Calculated properties

Calculations on AlAgMg6 (space group I4/mmm) with MACE-MPA-0 (machine-learned potential) yield a minimum optical phonon frequency ω_min at the Γ point (imaginary modes negative) of 69.26 1/cm.

With DFT-PBEsol, we obtain for Rh4Ru4Mn4Si3Ge (space group P-43m) a net magnetic moment μ of 1.0 μ_B/atom.

Calculations on Pt_Pd in Pd2SrGeP (space group I4mm) (1 in 10) with PET-MAD-S 1.6 (machine-learned potential) yield a ΔE_sub of -0.1 eV.

Calculations on CuAgAu2In2Al2Te8 (space group C2) with r2SCAN+D3(BJ) yield an atomic volume of 31 Å^3/atom.

Calculations on a (001) film of Rh2B (about 8 Å thick, with Au for the outermost Rh) with DFT-HSE06 yield an E_vac − E_F of 5.1 eV.

With DFT-PBEsol, we obtain for Cu_Zn in Zn2CdMgTe4 (space group Amm2) (1 in 8) a ΔE_sub of 1.2 eV.

With DFT (LDA), we obtain for Ag substituting for Cu (5-fold site) in CaCu2As2 (space group Cmme) (1 in 12) (remark: doubtful: it includes the strain energy of another functional's geometry) a ΔE_sub of 0.6 eV.

Calculations on a free-standing 2D crystal of InSb3S2Te4 (space group P1) (1 layer) with HSE06+D3(BJ) yield an E_vac − E_CBM of 4.8 eV.

With DFT-HSE06, we obtain for the (11-20) facet of ZnBeMgTe3 (space group P3m1) (4.2 Å film) an ionization potential of 6.2 eV.

With DFT-PBEsol, we obtain for the (11-20) facet of AlCo3 (space group P-6m2) (3.8 Å film) a net magnetic moment μ of 1.1 μ_B/atom.

With DFT-PBEsol, we obtain for the (111) facet of fcc cobalt (10.0 Å film) a net magnetic moment μ of 1.6 μ_B/atom.

With PET-OMAD-S (machine-learned potential), we obtain for Al_Mo in MoTiW2Te8 (space group P1) (1 in 4) (remark: doubtful: it includes the strain energy of another functional's geometry) a ΔE_sub of 1.1 eV.

Calculations on Se substituting for Te in Sn3AsTe2 (space group P-1) (1 in 12) with DFT-HSE06 (remark: doubtful: it includes the strain energy of another functional's geometry) yield a ΔE_sub of -0.2 eV.

Calculations on the (11-20) facet of Ag2AuPt (space group P-6m2) (7.0 Å film) with DFT-r2SCAN yield an E_vac − E_F of 4.5 eV.

With DFT-PBEsol, we obtain for yttrium disulfide (space group P21/c) a bulk modulus K of 90 GPa.

With DFT-r2SCAN, we obtain for the (11-20) facet of KO3Br (space group R3m) (11.9 Å film) an average nearest-neighbour interatomic distance of 1.890 Å, a slab thickness between the outermost nuclei of 10.86 Å and a separation of the closest pair of atoms of 1.665 Å.

With OFR2, we obtain for neutral Vac_Ta (next to 8 Ta) in MoTa3 (space group Fm-3m) (32-atom cell, Ta-rich) a formation energy of 2.5 eV.

Calculations on Hg_Cu in stannite-type ZnCu2GeTe4 (1 in 8) with DFT-r2SCAN yield a ΔE_sub of 0.5 eV.

With DFT-r2SCAN, we obtain for NiCo2W (space group P4/mmm) a unit-cell edge length a of 3.622 Å and a c of 3.468 Å.

Calculations on RhPCl2 (space group P3m1) with HSE06+D3 yield a calculated lowest direct band-gap energy E_dir of 3.442 eV.

Calculations on a free-standing 2D crystal of NiSn2F6 (space group P-3) (1 layer) with PBEsol+SOC yield a largest atomic spin magnetic moment of 1.648 μ_B and a largest magnitude of the atomic orbital moment μ_L of 0.176 μ_B.

Calculations on the (10-10) facet of SnAgCl3 (space group R-3) (4.1 Å film) with DFT-HSE06 yield a calculated energy gap of 4.2 eV.

With TM, we obtain for Li_Cu (next to 4 Ag and 8 Al) in Al12Cu3Ag (space group Fmmm) (1 in 6) (remark: doubtful: it includes the strain energy of another functional's geometry) a ΔE_sub of -0.1 eV.

With DFT-HSE06, we obtain for the (100) facet of IrTiO4 (space group Pmn21) (9.2 Å film) (remark: doubtful: it includes the strain energy of another functional's geometry) a surface energy σ of 1.9 J m⁻².

With PET-OMat-S (machine-learned potential), we obtain for Bi3Cu4Sr4Sb (space group Imm2) a Hill shear modulus of 27.82 GPa, a Hill Young's modulus E_H of 68.21 GPa, a Γ-point frequency of the computational cell's topmost phonon branch of 161.9 1/cm, a SrCuBi–SrCuSb mixing energy (P63/mmc endmembers as reference) of 2.878 meV/atom, a Poisson's ratio (Voigt–Reuss–Hill average) of 0.226 and a longitudinal wave velocity of the polycrystalline aggregate of 3.413 km/s.

Calculations on Y_Ag in AgTi2 (space group I4/mmm) (1 in 9) with optPBE-vdW yield a ΔE_sub of 1.1 eV.

Calculations on the (001) surface of Ni4Al (space group Imma) (5.9 Å film) with PBEsol+SOC yield a calculated energy gap of 0.0 eV.

With DFT-PBEsol, we obtain for neutral Vac_Hf in AlCrHfC (space group P-6m2) (32-atom cell, from the pure elements) a formation energy of 4.1 eV.

Calculations on a (111) slab of Co6Hf2B (about 9 Å thick (on the ordered crystal's own axes), with Fe for the outermost Co) with DFT-PBEsol yield an electronic DOS in a window of about ±0.2 eV centered on the Fermi energy of 0.946 states/eV per atom, an electron spin polarization in an energy window around E_F of -67.60 % and a largest atomic spin magnetic moment of 1.913 μ_B.

Calculations on WGe2 (space group I4/mmm) with DFT-HSE06 yield an electronic DOS in a window of about ±0.4 eV centered on the Fermi energy of 0.149 states/eV per atom.

Calculations on Pd_Ni in NiMg3O4 (space group Pm-3m) (1 in 8) with DFT-HSE06 yield a calculated largest gap near E_F of 3.114 eV, a calculated occupied-unoccupied gap of 3.114 eV, a net magnetic moment of the simulation cell (spin only) of 0.000 μ_B and a largest atomic spin magnetic moment of 1.686 μ_B.

Calculations on Sr2BaNa3AsSb2 (space group Amm2) with DFT-HSE06 yield an average distance between Sr and its 11 nearest neighbours of 3.625 Å.